Simulation summary

r²SCAN + T-matrix and Boltzmann transport predicts that fluorine incorporated on the oxygen sublattice (F_O) in monoclinic hafnium oxide (P21/c, no. 14) (single-mode relaxation-time approximation at 300 K, 1×10²⁰ defects per cm³ of charge -1 on 3-coordinated O sites, excluding scattering by free carriers) (remark: this method missed its lab check on dopants that give free carriers; the defect's scattering is probably a little low; the change in the bonds probably reaches beyond the atoms calculated; the host's anharmonic force constants fit less well than usual; sensitive to a small gap between the defect's levels) has a vibrational frequency below which modes carry 50% of the phonon heat flux of 2.1 THz and a mean free path below which phonons carry 50% of the heat of 42 nm.
PBEsol on rescaled r²SCAN geometries predicts that a free-standing 0.78 nm thick (111) film of IrAl (Pm-3m) (9 atomic layers, both faces Al-terminated, 300 K, current along [10-1]) (remark: not checked against measurements) has a ballistic Landauer conductance per width of 6.07 G₀/nm, an area-normalized ballistic conductance of 0.606 ×10¹⁵ S/m², a ballistic conductance per unit area relative to bulk of 1.89 and a conductivity ratio σ/σ_bulk assuming equal, constant relaxation times of 1.59.
ωB97M-V//ωB97X-D3(BJ) gives the pre-reaction adduct for gas-phase formation of Al(CH3)2F and Si(CH3)(OSiH3)3 from Al(CH3)3 and SiF(OSiH3)3 (singlet; second reactant: a molecular model of a fluoride; surface modeled: silica) (remark: not checked against measurements) a ΔH(298 K) relative to separated reactants of -53.6 kJ/mol.
CCSD(T)//PBE0-D3(BJ) gives the gas-phase reaction In(OEt)3 + H2S → In(OEt)2(SH) + EtOH (remark: not checked against measurements; the reactants first form a complex; the barrier from the reactants' complex may be much higher) a Δ‡H (one step, 298 K, from separated reactants) of -40.6 kJ/mol.
DFT (r2SCAN) predicts that an In atom (bonded to 5 O; 3.90 Å from the defect) at an O vacancy holding one H (charge +1; as H on metal; the missing O was bonded to 1 Ga and 2 Zn; nearest metals Ga at 1.6 Å, Zn at 2.0 Å, Zn at 2.1 Å, Zn at 3.4 Å and Ga at 3.6 Å) in low-density amorphous InGaZnO4 (5.24 g/cm³) (remark: such values missed their lab check, which had only other elements; a learned potential made the glass) has a nuclear quadrupole interaction constant C_Q(¹¹⁵In) of -162 MHz and a quadrupole asymmetry parameter η of 0.54.
r²SCAN+rVV10 gives the band of the antisymmetric Si-H stretch of SiH3 bonded to Ge (2 modes per cell) at the reacting site after the step SiH4(g) → SiH3* + H* (at neighbouring atoms of two dimers in one row (bare Ge and bare Ge)) on clean, 2×1-reconstructed (001) face of silicon (computational cell 2.4 nm² in area) (remark: the product may have lower forms) a d_avg of the bonds involved in the stretching mode of 1.483 angstrom and an axial component of the bond's Cartesian interatomic force constant of 16.9 eV/Å².
harmonic transition-state theory on r²SCAN+rVV10//rev-vdW-DF2 gives loss of one Cl atom from adsorbed SiClF to the surface, forming SiF* and Cl*, on Si-terminated MoSi2(112) in the tetragonal phase (remark: the same calculation in rev-vdW-DF2 missed its lab check on barriers) a log₁₀ of the forward rate constant kf (s⁻¹) at 200 °C of 8.4, a log₁₀ of the forward rate constant kf (s⁻¹) at 300 °C of 9.1 and a log₁₀ of the forward rate constant kf (s⁻¹) at 400 °C of 9.6.
rev-vdW-DF2 gives adsorbed CHCOH on Co(0001) a ΔE_ZPE,ads of 0.06 eV, a q_Bader(ads) of -0.67 e, an adsorption-induced work function shift Δφ for a surface area of 0.85 nm² per adsorbate of -0.21 eV and a maximum harmonic vibrational wavenumber of the adsorbate of 3559 cm^-1.
r²SCAN ΔSCF on r²SCAN+rVV10 geometries predicts that a surface Ni atom (bonded to 4 Si, and to Br of the adsorbate; 0.2 Å above the adsorbate-free surface's top heavy atom) beside reacted SiBr4 (split into Br3Si (on Ni and Si) and Br (on Si)) on bare NiSi(010), in the setting Pnma, whose b is the shortest axis (coverage 0.89 per nm²) (remark: its lab check passed, but had no case like this; the thin slab distorts; the surface is metastable, as it has a lower form; other products may be lower) has a nickel 2p3/2 core-electron binding energy shift (ΔCEBE) from the same level in the substrate of -0.85 eV, a Ni 2p3/2 core-level shift excluding final-state screening, relative to the same line of the substrate of -0.86 eV and a Ni 2p3/2 XPS shift due to final-state effects, measured from the substrate's own peak of 0.01 eV.
DFT (PBEsol) predicts that hydrogen incorporated interstitially at the coincidence phase boundary between Si-terminated, (111)-oriented CoSi2 and (0001)-oriented titanium (solute coverage 1 atom per 0.86 nm², 7:12 coincidence cell, 10.9° rotation, Ti strained -2.2% and -2.2%) (remark: the same calculation in r2SCAN missed its lab check; an idealized interface, with no sites tried inside the Ti; the partner has distorted; the fracture surfaces are metastable; the interface was relaxed in a higher electronic state; the conductor would break within itself first) has an effect of solute on work of separation, per solute atom, Rice-Wang (positive = cohesion-enhancing, negative = embrittling), CoSi2-side fracture surface carrying the solute of 0.37 eV.
TASK gives interstitial H near the interface of amorphous Al2O3 on amorphous InGaZn4O7 (1.1 Å into the amorphous Al2O3 from interface 1, bonded to 1 O at charge +1, bonded to 1 Ga + 1 Zn at charge -1) (remark: one site in one model; one charge is only metastable; its depth differs with its charge; the same calculation in HSE06 missed its lab check) a trap energy ET − EV for the +1/-1 transition, with respect to the a-InGaZn4O7 valence band of 2.82 eV.
r²SCAN on r²SCAN+rVV10 geometries predicts that an O atom (bonded to N, and to Ti of the surface) of intact adsorbed N2O on bare TiN(100) (coverage 0.86 per nm²) (remark: at best metastable, as a reacted form is lower) has a net Bader charge of the oxygen atom in the ground state of -0.67 e, an atoms-in-molecules (AIM) charge on O with the core vacancy present and its charge counted of -0.45 e and a core-hole-induced increase in the adsorbate's Bader electron count (overestimates CT) of 0.64.
hybrid DFT (HSE06) predicts that wurtzite-type AlN with beryllium substituted on 25% and tin on 25% of the cation sites (cell and ions relaxed to zero stress, single Al24Be12Sn12N48 SQS cell) (remark: this method missed its lab check) has a theoretical Eg (counting any defect levels) of 2.9 eV.
transition-state theory on optB88-vdW//r²SCAN+rVV10 predicts that (cyclopentadienyl)tris(dimethylamido)hafnium adsorbed on a full inhibitor layer of iodoethane (bound by EtI → C2H5* + I*; 2.7 per nm²) on bare copper(111) (1.48 nm² of surface per supercell) (remark: not checked against measurements; with estimated vibrations) has an Arrhenius activation energy for molecular desorption (250 °C) of 0.84 eV, a log10 of the molecular desorption rate constant in s⁻¹ at 150 °C of 9.1, a log10 of the molecular desorption rate constant in s⁻¹ at 250 °C of 11.0 and a log10 of the molecular desorption rate constant in s⁻¹ at 350 °C of 12.3.
PBE0-D3(BJ)//ωB97X-D3(BJ) predicts that the gas-phase abstraction Ru(cymene)(tmm) + H → Ru(cyclo[C(C(CH3)2)CHCHC(CH3)CHCH])(tmm) + H2 (cymene: p-cymene, tmm: trimethylenemethane) (remark: the same calculation in ωB97M-V missed its lab check on transition metals' reaction enthalpies) has an enthalpy of reaction at 298 K of -68.3 kJ/mol.
DFT (r2SCAN) gives an O vacancy in amorphous In-Ga-Zn oxide (In:Ga:Zn = 4:2:3) (mean over O sites bonded to 3 In) (remark: a learned potential made the glass; not checked against measurements) a ΔE_site relative to the average oxygen site (charge +2) of 0.05 eV.
optB88-vdW//rev-vdW-DF2 gives the reaction Co(tmeda)Cl2* + SiH3* → Co(tmeda)Cl* + SiH3Cl* on Si-terminated CoSi2(111) (tmeda: tetramethylethylenediamine) (remark: the same calculation in rev-vdW-DF2 missed its lab check; only an estimate, as no saddle converged) an activation barrier with respect to the separately adsorbed reactants of 0.03 eV.
ωB97M-V/SMD//B3LYP-D4 predicts that the aqueous cleavage of the Si-N bond of Si(OH)3-NHSi(CH3)3 (a cluster model of SiCN) by water (3 further explicit waters, in pure water, associative path) (remark: this method missed its lab check; ωB97M-V's Si-N barriers are far below those from measured etch rates) has a free energy of activation ΔG_act (25 °C, max. rise from reactants or any prior minimum) of 82.2 kJ/mol and a log10 of the Eyring rate constant per bond (s⁻¹) in pure water at 25 °C of -1.6.
DFT (r2SCAN) predicts that an N vacancy near the interface of amorphous Al2O3 on amorphous Si3N4 (0.2 Å into the amorphous Si3N4 from interface 2, at a site bonded to 2 Al + 2 Si) (remark: one site in one model; shallow levels aren't counted; the defect moves or rebonds away from this site; includes a wider rearrangement of the stack) has a lowest-formation-energy charge state with the Fermi level at the valence band edge of amorphous Si3N4 of 3 e and a defect charge state with the Fermi level at the conduction band edge of amorphous Si3N4 of -1 e.
DFT (r2SCAN) gives F-43m SiGe containing 7.3×10²⁰ cm⁻³ of Al_Si defects (3.12% of Si sites) (ordered alloy phase, periodic dopants in the neutral charge state, undoped r2SCAN lattice vectors, spin-orbit effects omitted) (remark: not checked against measurements) an EV − EF of 0.283 eV and an εc − εF of 1.010 eV.
HSE06 (partly with r²SCAN force constants) + T-matrix and Boltzmann transport predicts that interstitial Al in diamond-cubic Ge (Fd-3m) (charge +1, no free-carrier scattering) (remark: the same calculation in r2SCAN missed its lab check on dopants that give free carriers; from a small supercell, whose images affect the defect strongly) has a lattice thermal conductivity at 300 K for a defect concentration of 1 × 10¹⁷ cm⁻³ of 66.4 W m⁻¹ K⁻¹, a κph (T = 300 K, n_def = 1 × 10¹⁸ cm⁻³) of 65.9 W m⁻¹ K⁻¹, a lattice thermal conductivity at 300 K for a defect concentration of 1 × 10¹⁹ cm⁻³ of 61.9 W m⁻¹ K⁻¹, a kph (300 K, defect conc. 1e20 cm⁻³) of 45.6 W m⁻¹ K⁻¹ and a kL (300 K, defect conc. 1e21 cm⁻³) of 23.4 W m⁻¹ K⁻¹.
ωB97M-V/SMD//B3LYP-D4 gives rupture of the silicon–oxygen bond of the low-k organosilicate model compound Si(CH3)(OH)2-OSiH3 by HCl in an aqueous medium (direct mechanism without adduct formation, not the lowest-energy route found, 3 extra explicit waters, 1 mol L⁻¹ pre-associated etchant) (remark: this method missed its lab check) a free energy of activation ΔG_act (25 °C, max. rise from reactants or any prior minimum) of 92.0 kJ/mol.
transition-state theory on optB88-vdW//r²SCAN+rVV10 predicts that the reaction O-[C3H9Si]* + Ta(NMe2)5 → O-Ta(NMe2)4* + [C3H9Si]NMe2 (Ta(NMe2)5 = pentakis(dimethylamido)tantalum) at a full inhibitor layer of (dimethylamino)trimethylsilane (bound by SiMe3(NMe2) + H* → SiC3H9* + C2H7N; 0.7 per nm²) on SiOCH model surface of methylated a-SiO2 (2.8 Si-CH3/nm², 1.4 OH/nm²) (lateral cell area 1.45 nm², under 10 Pa of gas) (remark: not checked against measurements; a higher saddle may lie on the way; from a constrained structure, not a true saddle; one patch of a glass that a learned potential made; the slab may have a lower form; with estimated vibrations) has a log10 of the forward rate constant from the adsorbed state (s⁻¹) at 250 °C of -11.8.
ωB97M-V/SMD//B3LYP-D4 with no outer waters gives the ligand substitution reaction [Fe(H2O)6]³⁺ + C3H3NS → [Fe(C3H3NS)(H2O)5]³⁺ + H2O in water (ligand, in any protonation state: thiazole) (remark: this method missed its lab check; the method's mean absolute error on like measurements is 8.1 log units) a log stability constant (log₁₀ K) at 25 °C of 1.4 and a standard-state reaction Gibbs free energy (25 °C) of -7.7 kJ/mol.